First-principles data

When YNi$_2$Ge$_2$ (#139) (J ⟂ [100] within the (001) surface plane, single crystal, Fuchs-Sondheimer-type diffuse surfaces with p = 0) is calculated with r2SCAN + a Boltzmann size-effect model (remark: not checked against measurements; its bulk resistivity comes from a calculation that missed its lab check), the resistivity at 295 K for a film thickness of 5 nm is 43.5 μΩ-cm, the resistivity at 295 K for a film thickness of 10 nm is 36.8 μΩ-cm and the resistivity at 295 K for a film thickness of 20 nm is 32.9 μΩ-cm.
When a C atom (bonded to 3 H and C; one of 2 alike) of gaseous ethane (C2H6) (molecule in vacuo) is calculated with HSE06 ΔSCF on r2SCAN+rVV10 geometries, the vacuum-referenced C 1s core-level binding energy calibrated against one experimental peak is 290.73 eV and the shift in C 1s core ionisation energy relative to carbon attached to 4 H in CH$_4$ gas is -0.11 eV.
When Mo-for-Cu substitution at the (101)[010] symmetric tilt grain boundary in the θ phase CuAl$_2$ (Γ = 1/0.92 atoms/nm²) is calculated with r2SCAN (remark: not checked against measurements; a lower structure of the clean boundary exists; the solute relaxes over 1 Å off that site), the solute binding energy at the most stable site relative to a substitutional site in bulk CuAl$_2$, negative if bound is -0.26 eV.
We ran r2SCAN on a Zn atom (neighbours O at 1.98, 1.99, 2.02 and 2.09 Å; nearest metal Ga at 2.98 Å; 4.38 Å from the defect) at an O vacancy (charge +1; the missing O was bonded to 4 Zn; nearest metals Zn at 1.9 Å, Zn at 1.9 Å, Zn at 2.1 Å, Zn at 2.8 Å and Ga at 3.3 Å) in non-crystalline Ga-Zn oxide of metal composition Ga:Zn = 1:1 (remark: not checked against measurements; a learned potential made the glass; the isotropic part lacks core polarization; this form is never the stable one in HSE06) and found that its zinc-67 isotropic hyperfine constant is 14.9 MHz, its smallest-magnitude principal value of the ⁶⁷Zn hyperfine tensor is 14.3 MHz, its principal value of A(⁶⁷Zn) with the second-largest magnitude is 14.7 MHz and its principal ⁶⁷Zn hyperfine coupling constant of largest magnitude is 15.8 MHz.
When an O atom (bonded to 2 In and 1 Ga; 2.50 Å from the defect) at an O vacancy (charge 0; the missing O was bonded to 2 In and 1 Ga; nearest metals Ga at 1.6 Å, In at 1.8 Å, In at 2.4 Å, Ga at 3.4 Å and In at 3.6 Å) in a-InGaZnO$_4$ at a low density of 4.75 g/cm³ is calculated with r2SCAN (remark: not checked against measurements; a learned potential made the glass; with the core hole its sign may differ), the ΔE$_B$(O 1s, initial state) with respect to the pristine-film O average is 0.38 eV and the initial-state contribution to the O 1s binding energy shift, referenced to the same atom with no defect present is 0.31 eV.
When the nitrogen-on-oxygen substitutional defect in In$_2$O$_3$ (amorphous) (O site originally coordinated by four In atoms at 2.10, 2.18, 2.21 and 2.22 Å) is calculated with DD-PBE0 (remark: a learned potential made the glass; not checked against measurements, and a related check on crystals missed; one site in one model), the (+1/-1) level's depth below the conduction band minimum is 0.37 eV and the (+1/-1) level relative to the valence band maximum is 2.17 eV.
When a lanthanum-on-barium substitution in tetragonal BaTiO$_3$ (#99) (optimal growth conditions for doping, La at -2.74 eV and Ba at -1.7 eV on a chemical-potential scale where the pure elements are 0) is calculated with r2SCAN with HSE06 band edges + a hydrogenic model with r2SCAN's band mass (remark: the perfect host is probably unstable at 0 K; not checked against measurements), the energy of formation for net charge 0 with the electron chemical potential at the VBM is 0.07 eV.
When aqueous-phase OH⁻ attack cleaving the Zr–N linkage of the ZrF$_3$-NHZr(OH)$_3$ cluster representing an oxidized zirconium nitride surface (1 M etchant, +3 explicit H2O, hydrolytic cleavage) is calculated with ωB97M-V/SMD//B3LYP-D4 (remark: this method missed its lab check; includes the metal's uptake of water; the metal may hold too few waters; forms with a further bridge, which can be much lower, were left out), the G$_{rel}$ of the reactant complex (RC) at 25 °C, with the infinitely separated reactants set to zero is -192.1 kJ/mol, the activation free energy ΔG‡ for breaking the Zr-N bond at 25 °C (referenced to infinitely separated reactants) is -147.9 kJ/mol and the free energy of the product complex with respect to the isolated reactants at 25 °C is -249.5 kJ/mol.
When gaseous BHMe2⁺ (doublet, cation of: dimethylborane) is calculated with ωB97X-D3(BJ), the E$_{ZPE}$ is 2.193 eV.
We ran HSE06 ΔSCF on r2SCAN+rVV10 geometries on a Mo atom (bonded to O and 4 Cl, and to O of the surface) of intact adsorbed MoOCl4 on hydroxyl-covered monoclinic HfO$_2$($\bar{1}$11) with OH densities of 2.3 nm⁻² (terminal) and 2.3 nm⁻² (bridging) (surface coverage 0.76 nm⁻²) (remark: its lab check passed, but had no case like this; partly dissociated, with a bond stretched by over 18%; its calibration, in a metal, may not carry over; a bond of the surface opens; less sure, as electrons probably drifted into a level that the hole pulls down; functionals disagree widely; less sure for a transition metal in a compound) and found that its molybdenum 3d5/2 ionisation energy referred to the adsorbate-free surface's vacuum level after calibration against a single measured line is 238.69 eV.
We ran transition-state theory on optB88-vdW//r2SCAN+rVV10 on the reaction Si-H* + SiH2I2 → Si-I* + SiH3I on silicon (100) surface, 2×1 dimer reconstruction, with one hydrogen atom on each dimer atom (1.18 nm² slab cell, gas phase at 10 Pa) (remark: r2SCAN+rVV10 missed its lab check on sticking probabilities) and found that its Arrhenius activation energy of the surface reaction starting from the adsorbed state at 250 °C is 1.32 eV, its common logarithm of the forward reaction rate coefficient (per second, from the adsorbed state) at 250 °C is 0.4, its log k$_b$ (base 10, backward reaction, s⁻¹) at 250 °C is -1.8 and its lg of the reactive collision probability at the surface at 250 °C is -12.7.
When TiCl4 adsorbed on Si-terminated C54-TiSi2(111) precovered with 8.8 Si per nm² (1.36 nm² cell) is calculated with rev-vdW-DF2 (remark: this method missed its lab check on clean surfaces), the E$_{ad}$ (negative = bound) is -0.53 eV and the shift in adsorption energy vs. the clean surface (positive if weaker) is 0.24 eV.
When SrTiO$_3$ in its perovskite form ((111) film clamped to the lattice of SrNbO3, space group Cc, pseudocubic axes a ≤ b ≤ c) is calculated with LDA (remark: not checked against measurements; the cell is polar, so this may be a frozen ferroelectric's response; omits the quantum motion that keeps real SrTiO3 non-polar), the ionic contribution to the polarization based on formal charges is 21.7 μC/cm2.
When acac(ads) → CH$_3$CCHC(CH$_3$)O(ads) + O(ads) on Al$_3$Sc(111) with mixed Al/Sc termination (acac: acetylacetonate) is calculated with harmonic transition-state theory on rev-vdW-DF2 (remark: this method missed its lab check on barriers), the log10(k$_f$/s⁻¹) at 200 °C is 9.7, the log10(k$_f$/s⁻¹) at 300 °C is 10.2, the log10(k$_f$/s⁻¹) at 400 °C is 10.5 and the log10 of the reverse reaction rate per site in s⁻¹ at unit coverages and 300 °C is -4.2.
When a surface Ti atom (bonded to 5 N, and to N of the adsorbate; 0.1 Å above the adsorbate-free surface's top heavy atom) beside intact adsorbed pyridine on bare TiN (100) substrate (surface coverage 0.86 nm⁻²) is calculated with r2SCAN+rVV10, the shortest Ti-N bond distance is 2.12 angstrom, the distance from Ti to its farthest bonded N neighbor is 2.21 angstrom and the Ti–N(ads) bond length is 2.07 angstrom.
When the reaction MoF6 → MoF5* + F* (opening one of the surface's Si-O bonds) on SiOCH, modeled as methylated amorphous SiO$_2$ with 2.8 Si-CH$_3$ and 1.4 OH per nm² (1.45 nm² slab cell, gas phase at 10 Pa) is calculated with transition-state theory on optB88-vdW//r2SCAN+rVV10 (remark: r2SCAN+rVV10 missed its lab check on sticking probabilities; one patch of a glass that a learned potential made; the slab may have a lower form; with estimated vibrations), the common logarithm of the forward reaction rate coefficient (per second, from the adsorbed state) at 250 °C is 0.6.
We ran harmonic transition-state theory on rev-vdW-DF2 on HCN* dissociation to CH* + N* at the (111) surface of rhodium (remark: this method missed its lab check on barriers) and found that its log10(k$_f$/s⁻¹) at 200 °C is 4.2, its log10(k$_f$/s⁻¹) at 300 °C is 5.7, its log10(k$_f$/s⁻¹) at 400 °C is 6.8, its log10 of the reverse reaction rate per site in s⁻¹ at unit coverages and 300 °C is -0.6 and its log₁₀ of the surface reaction probability per collision from the gas phase at 300 °C is 0.0.
We ran LAK on r2SCAN geometries on an O atom (bonded to 3 Ga; 3.26 Å from the defect) at interstitial H (charge -1; as a hydroxyl; nearest metals Ga at 2.6 Å, Ga at 2.6 Å, Ga at 2.8 Å, Ga at 2.9 Å and Ga at 3.1 Å) in Ga$_2$O$_3$ (amorphous) (remark: such values missed their lab check; a learned potential made the glass; metals trap two of the electrons, and in HSE06 such forms are almost never as stable as charge +1; includes a lasting rearrangement of the glass) and found that its ¹⁷O quadrupole coupling constant (C_Q) is 4.61 MHz.
When ZrNi2 (Fd-3m) (r2SCAN structure) is calculated with r2SCAN + Boltzmann transport with a constant mean free path (remark: not checked against measurements; the lattice has imaginary phonons at 295 K in one or more functionals), the three-axis-averaged transverse orbital Δρ/ρ(0) at Bℓ = 100 T nm (ℓ the mean free path) is 1.3 %, the three-axis-averaged transverse orbital Δρ/ρ(0) at Bℓ = 1000 T nm (ℓ the mean free path) is 43 %, the orbital contribution to the longitudinal magnetoresistance at Bλ = 100 T nm, averaged over x, y and z is 0.69 % and the orbital contribution to the longitudinal magnetoresistance at Bλ = 1000 T nm, averaged over x, y and z is 17 %.
When the a fault with a vector of about [0.6 -0.7 0.5], which began as the Ir-rich antiphase boundary on (2 1 0) with displacement vector 1/2[1 -1 1] in CsCl-type IrAl is calculated with r2SCAN (remark: not checked against measurements; it slid to another displacement vector as it relaxed), the specific energy of the antiphase boundary, referenced to an elemental aluminum reservoir is 2.677 J m-2.
When aniline adsorbed on bare MgO(100) (molecular adsorption, coverage 0.71 nm⁻²) is calculated with HSE06-D3//r2SCAN+rVV10, the energy of adsorption, negative when adsorption is favorable is -1.18 eV.
We ran B2GP-PLYP-D3(BJ)//ωB97X-D3(BJ) on the gas-phase dissociative ionization e⁻ + GeMe3(CH2Ph) → GeMe3 + CH2Ph⁺ + 2 e⁻ (remark: not checked against measurements) and found that its 0 K thermochemical threshold energy is 10.15 eV.
When the reaction Al(iPr-amd)I* → Al(iPr-amd)* + I* on Al/Co-terminated CoAl(110) (iPr-amd: N,N'-diisopropylacetamidinate) is calculated with optB88-vdW//rev-vdW-DF2 (remark: this method puts whole depositions too far uphill; a bond is so stretched that an adsorbate may be little more than its pieces), the ΔE$_r$ (each adsorbed species calculated separately) is 0.00 eV.
We ran transition-state theory on r2SCAN+rVV10 on the reaction FC6H4NH2 → C6H5FN* + H* (by N-H scission) on bare W(110) (1.13 nm² cell, gas at 10 Pa) (remark: this method missed its lab check on sticking probabilities) and found that its Arrhenius activation energy of the surface reaction starting from the adsorbed state at 250 °C is 0.74 eV, its log10 of the pre-exponential factor for the reaction from the adsorbed state in s⁻¹ at 250 °C is 13.5, its common logarithm of the forward reaction rate coefficient (per second, from the adsorbed state) at 250 °C is 6.3, its log k$_b$ (base 10, backward reaction, s⁻¹) at 250 °C is 2.4 and its lg of the reactive collision probability at the surface at 250 °C is 0.0.
We ran PBEsol on Ir_5 cluster on the clean α-MoO$_3$(010) surface (before reaction with the surface) (remark: the same calculation in r2SCAN+rVV10 missed its lab check; the flat form isn't level) and found that its energy of the heaped or upright form less the flat-lying form is -0.66 eV.
When cleavage fracture on a (0001) plane decorated with Zn_Co substitutional defects in Co (#194) (1 Zn per 4 primitive in-plane unit cells (planar density 4.78 × 10¹⁴ cm⁻²), electrically neutral cell, fracture plane between layers 1.98 Å apart, Zn inside the crystal before fracture) is calculated with PBEsol, the Bader charge on Zn is 0.15 e, the d$_{min}$(Zn-Co) is 2.457 angstrom, the local magnetic moment on Zn is 0.06 μ_B and the dilation normal to the plane of the sheet is 0.08 angstrom.
When InGaZnO$_4$ (space group R3m) doped with 1.4×10²¹ cm⁻³ Hf on 11.1% of the In sites (Ga/Zn layer-ordered crystal, periodic neutral dopants on C$_s$ sites, pristine r2SCAN cell, no SOC) is calculated with r2SCAN (remark: not checked against measurements; another form is close in energy, and other methods may prefer it), the doping-induced valence band edge shift (aligned at the host cores) is 0.012 eV, the Bloch character retained by the valence band edge is 99 %, the hafnium character of the valence band edge is 0.0 %, the doping-induced conduction band edge shift (aligned at the host cores) is 0.048 eV, the spectral weight P$_{Km}$(k) of the conduction band edge state is 99 % and the fraction of the conduction band edge state on hafnium is 1.2 %.
We ran r2SCAN+rVV10//rev-vdW-DF2 on HCOO on Cl-precovered Mo(110) (8.9 Cl/nm²) (periodic surface cell of 1.12 square nanometres) (remark: the same calculation in rev-vdW-DF2 missed its lab check on clean surfaces; the layer rearranges into a higher form than its reference, and a lower one may exist) and found that its formation energy relative to H$_2$O(g), CH$_4$(g) and H$_2$(g) is 1.69 eV and its shift in adsorption energy vs. the clean surface (positive if weaker) is 1.80 eV.
We ran r2SCAN+SOC + Boltzmann transport with a constant mean free path on YCu2Ge2 (I4/mmm) (r2SCAN structure) (remark: not checked against measurements) and found that its three-axis-averaged transverse orbital Δρ/ρ(0) at Bℓ = 100 T nm (ℓ the mean free path) is 0.92 %, its three-axis-averaged transverse orbital Δρ/ρ(0) at Bℓ = 1000 T nm (ℓ the mean free path) is 25 %, its orbital contribution to the longitudinal magnetoresistance at Bλ = 100 T nm, averaged over x, y and z is 0.66 % and its orbital contribution to the longitudinal magnetoresistance at Bλ = 1000 T nm, averaged over x, y and z is 17 %.
When a boron-on-hafnium substitution in hafnon (HfSiO$_4$) is calculated with DD-RSH-CAM, the nearest-neighbour distance d$_{NN}$ of B (neighbour: O), charge 0 is 1.36 angstrom, the B displacement from the ideal lattice site, charge state 0 is 1.44 angstrom, the nearest-neighbour distance d$_{NN}$ of B (neighbour: O), charge -1 is 1.36 angstrom and the B displacement from the ideal lattice site, charge state -1 is 1.44 angstrom.
We ran PBE0-D3(BJ) on r2SCAN+rVV10 geometries on the reaction Si-CH3 + HF → Si-F + CH4 of one molecule with one Si-CH3 bond in a-SiC:H with 42 at.% H (modeled as Si$_{40}$C$_{44}$H$_{60}$) (at one typical 1.88 Å bond of the attacked SiC4 unit, leaving-group C attached to 3 H and 1 Si, its other bonds at 106°, 108° and 120° to this one) (remark: barely checked against measurements; the glass is a bond-switching model; probably about 0.2 eV too low, to judge by coupled cluster on molecules) and found that its transition-state energy relative to the gas-phase molecule and pristine glass is 1.87 eV and its ΔE‡ relative to the molecule's lowest minimum beside the bond is 2.12 eV.
When the reaction CHNH* → CNH* + H* on Si-terminated ZrSi2(021) (axes c < a < b) is calculated with rev-vdW-DF2 (remark: not checked against measurements), the ΔE$_r$ (each adsorbed species calculated separately) is 0.26 eV.